Computed values

formula & functional & remark & formation energy w.r.t. CH$_4$(g) + H$_2$(g) [eV] \\
\hline
CH3CH(CH3)C(CH3)CH3 adsorbed on Ru(0001) & RPBE//rev-vdW-DF2 & the same calculation in rev-vdW-DF2 missed its lab check; some starts fell apart, so it may be short-lived & 5.74 \\